First-principles data

crystal	space group	system	method	remark	result
Ga₃VO₇	R3m	-1% biaxial strain in the (11-20) plane	r²SCAN	-	lowest optical phonon at the zone centre (negative if imaginary) 29.42 cm⁻¹; mean electronic relative permittivity 3.876; long-wavelength refractive index (mean over directions) 1.969
Ca2AuO2Br	R-3m	-	PET-MAD-S 1.6 (machine-learned potential)	without LO-TO splitting	highest zone-center phonon 614 cm⁻¹
BeAgVO₄	I-4	-	HSE	-	volume 13.1 Å³ per atom
CaPb₂SnTe₄	P2/m	+2.4% uniaxial strain along [001]	optPBE-vdW	-	energy relative to the unstrained cell 2.618 meV/atom; uniaxial stress, positive in tension 1.027 GPa
InGeO₃	P-31m	-	r²SCAN	-	static dielectric constant 8.8
Cu2AuSn2	P3m1	-	PET-OMat-S (machine-learned potential)	without LO-TO splitting	highest zone-center phonon 182 cm⁻¹
GeSi₃	I-42d	-	GGA-PBEsol	-	lowest optical phonon at the zone centre (negative if imaginary) 107.2 cm⁻¹
Li6YLuAs4	C2/m	+2% biaxial strain in the (100) plane	DD-RSH-CAM+SOC	-	computed smallest direct gap 0.595 eV